Computed values

We ran r²SCAN+rVV10 with HSE06 band edges on the orthorhombic AlGaN2 (100) [wurtzite (11-20)]/cubic Si (110) heterojunction and found that its VBO (AlGaN2 relative to Si) is -2.11 eV and its CBO (AlGaN2 relative to Si) is 1.16 eV.

When tetragonal V5Si3 (110) on top of tetragonal AlInP2 (100) [zincblende (110)] is calculated with r²SCAN+rVV10, the minimum interfacial distance is 2.35 Å and the potential step due to the interface dipole is -0.280 eV.

We ran r²SCAN+rVV10 on hexagonal Cr2AlC (0001) on top of tetragonal TeO2 (110), fit 2 (remark: this method failed a lab check: work of separation) and found that its interface separation energy is 3.17 J/m^2.

When δ-Ni2Si (100) on top of fcc Rh (110) is calculated with r²SCAN+rVV10, the interface separation energy is 4.99 J/m^2, the minimum interfacial distance is 2.30 Å and the ΔΦ (Ni2Si relative to Rh) is 0.275 eV.

When ZnGaPS in R3m is calculated with DFT-HSE06, the calculated minimum direct band gap is 2.90 eV and the calculated band gap with SOC is 2.75 eV.

We ran r²SCAN+rVV10 on orthorhombic CoAsS (010) on top of tetragonal SrWO4 (001) and found that its interface separation energy is 1.10 J/m^2, its minimum interfacial distance is 2.14 Å and its potential step due to the interface dipole is 0.944 eV.

We ran r²SCAN+rVV10 on P4/mbm Mo3B2(100) on P-3m1 BaMg2As2(10-11) (remark: this method failed a lab check: work of separation) and found that its interface separation energy is 1.64 J/m^2.

We ran r²SCAN+rVV10 with HSE06 band edges on rhombohedral SrSn2As2 (0001)/cubic RbAu (110) (remark: this method failed a lab check: a barrier's change between two metals on one substrate) and found that its n-type SBH is -0.0611 eV and its p-type SBH is 0.241 eV.

We ran DFT-r2SCAN on AlZr deposited on HfSiO4 (remark: a learned potential made the glass; this method failed a lab check: effective work function on HfO₂) and found that its effective workfunction Φ_eff is 3.92 eV.

When orthorhombic RuB2 (110)/hexagonal InN (11-20) is calculated with r²SCAN+rVV10 with HSE06 band edges (remark: this method failed a lab check: a barrier's change between two metals on one substrate), the n-type SBH is -0.813 eV and the p-type SBH is 1.50 eV.

When L10 NbIr (101) on top of hexagonal WC (10-10) is calculated with r²SCAN+rVV10, the interface separation energy is 5.16 J/m^2, the minimum interfacial distance is 2.00 Å and the ΔΦ (NbIr relative to WC) is -1.08 eV.

When 4H SiC (10-10) on top of orthorhombic RuP2 (001) is calculated with r²SCAN+rVV10, the interface separation energy is 3.43 J/m^2, the minimum interfacial distance is 1.82 Å and the potential step due to the interface dipole is -0.0527 eV.